Calculated properties

Crystal  Space group  System  Method  Result
strontium aluminum niobate (Sr2AlNbO6)  P4/mmm  +2% uniaxial strain along [001]  r2SCAN  calculated Eg (direct) 1.520 eV
SnH2F2  C2/c  -  evGW0@r²SCAN  calculated Eg (direct) 8.830 eV
InGa2TeSe2  P3m1  -1% biaxial strain in the (0001) plane  GW (G0W0 from HSE06)  calculated Eg (direct) 1.478 eV
CdBe2HgTe4  I-42m  -  HSE06  calculated Eg (direct) 1.960 eV; hole eff. mass (directional harmonic avg.) 0.242 m₀